Calculations on atomic Cl on the Cu(110) surface (1.8 Cl atoms/nm², most stable site) with RPBE on rescaled rev-vdW-DF2 geometries (remark: the same calculation in rev-vdW-DF2 missed its lab check on pure metals) yield an adsorption energy (Cl taken from gaseous HCl minus ½ H2, negative if exothermic) of -0.99 eV.
Calculations on AlMe2Cl adsorbed on bare monoclinic ZrO2(-111) (coverage 0.75 per nm², intact) with ωB97M-V//r2SCAN+rVV10 (remark: not checked against measurements) yield a binding energy relative to ½ (Me2AlCl)2 in the gas phase (negative = more stable than the free molecule) of -2.23 eV.
With rev-vdW-DF2, we obtain for the hydrogen atom adsorbed on the Ni/Si termination of NiSi(010) (axes b < a < c, 1.7 H atoms/nm², most stable site) (remark: this method missed its lab check on pure metals) an adsorption energy of H relative to ½ H2(g) (negative = exothermic) of -0.41 eV.
With RPBE-D3//r2SCAN+rVV10, we obtain for AlMe3 adsorbed on fluorinated monoclinic HfO2(001), with 7.6 bridging F per nm² (not dissociated, surface concentration 0.95E14 cm-2) (remark: not checked against measurements; one of several forms of this termination; the surface is metastable, as it has a lower form) a binding energy relative to ½ Al2Me6(g) (negative = more stable than the free dimer) of -0.86 eV.
Calculations on a single N2 molecule on a suspended graphene membrane with one hydrogen-passivated pore (ten atoms of two fused rings removed, 8 edge sites, one H per site) with RPBE-D3(0) on r2SCAN+rVV10 geometries (remark: r2SCAN+rVV10 missed its lab check on the few such cases measured) yield an Ead at the equilibrium physisorption distance (negative means bound) of -0.137 eV.
With rev-vdW-DF2//r2SCAN+rVV10, we obtain for AlCl3 adsorbate on a GaN(10-10) slab whose top Ga each carry one F and whose top N each carry one H (not dissociated, surface concentration 1.01E14 cm-2) (remark: not checked against measurements; at best metastable, as a reacted form is lower in r2SCAN+rVV10) an adsorption energy referenced to half a gas-phase Al2Cl6 molecule of -0.76 eV.
Calculations on AlMe3 on the 2×1-reconstructed Si(100) surface, H-terminated with one H on each dimer atom (not dissociated, surface concentration 0.85E14 cm-2) with rev-vdW-DF2//r2SCAN+rVV10 (remark: not checked against measurements) yield a binding energy relative to ½ Al2Me6(g) (negative = more stable than the free dimer) of -0.05 eV.
Calculations on AlMe3 adsorbed on Co(0001), with a full layer of H in fcc hollows (coverage 1.19 per nm², intact) with rev-vdW-DF2 (remark: not checked against measurements) yield a binding energy relative to ½ Al2Me6(g) (negative = more stable than the free dimer) of -0.05 eV.
With RPBE-D3//r2SCAN+rVV10, we obtain for AlMe3 adsorbed on amorphous Al2O3 with 7.2 OH per nm² (not dissociated, surface concentration 0.90E14 cm-2) (remark: not checked against measurements; one small patch, and a learned potential made the glass; the surface is metastable, as it has a lower form; at best metastable, as a reacted form is lower in r2SCAN+rVV10; a bond of the surface opens) a binding energy relative to ½ Al2Me6(g) (negative = more stable than the free dimer) of -1.18 eV.
Calculations on AlCl3 adsorbed on fluorinated bixbyite In2O3(111) with 10.1 F per nm² (not dissociated, surface concentration 0.56E14 cm-2) with rev-vdW-DF2//r2SCAN+rVV10 (remark: not checked against measurements; one of several forms of this termination; a bond of the surface opens) yield an adsorption energy referenced to half a gas-phase Al2Cl6 molecule of -1.82 eV.
With r2SCAN+rVV10, we obtain for AlCl3 adsorbed on H-terminated 4H-SiC(000-1), with one H on each top C atom (not dissociated, surface concentration 1.02E14 cm-2) (remark: not checked against measurements) an adsorption energy referenced to half a gas-phase Al2Cl6 molecule of 0.25 eV.
Calculations on one Ar atom on free-standing graphene with a ten-atom hole (two fused rings) whose 8 rim atoms each carry one H with rev-vdW-DF2 on r2SCAN+rVV10 geometries (remark: r2SCAN+rVV10 missed its lab check on the few such cases measured) yield an Ead at the equilibrium physisorption distance (negative means bound) of -0.104 eV.
With HSE06-D3//r2SCAN+rVV10, we obtain for AlMe2Cl adsorbed on Si0.5Ge0.5(100)-(2×1), with one Cl on each dimer atom (not dissociated, surface concentration 0.82E14 cm-2) (remark: not checked against measurements; one random arrangement of the alloy; at best metastable, as a reacted form is lower in r2SCAN+rVV10) a binding energy relative to ½ (Me2AlCl)2 in the gas phase (negative = more stable than the free molecule) of 0.13 eV.
With rev-vdW-DF2 on r2SCAN+rVV10 geometries, we obtain for one Ne atom on free-standing graphene with a six-atom hole (one ring) (remark: r2SCAN+rVV10 missed its lab check on the few such cases measured) an Ead at the equilibrium physisorption distance (negative means bound) of -0.038 eV.
With RPBE-D3//r2SCAN+rVV10, we obtain for AlMe2Cl adsorbed on AlN(10-10), with one F on each top Al and one H on each top N (not dissociated, surface concentration 1.08E14 cm-2) (remark: not checked against measurements) a binding energy relative to ½ (Me2AlCl)2 in the gas phase (negative = more stable than the free molecule) of -0.34 eV.
With RPBE-D3(0) on r2SCAN+rVV10 geometries, we obtain for one Kr atom on free-standing graphene with a ten-atom hole (two fused rings) whose 8 rim atoms each carry one H (remark: r2SCAN+rVV10 missed its lab check on the few such cases measured) an Ead at the equilibrium physisorption distance (negative means bound) of -0.141 eV.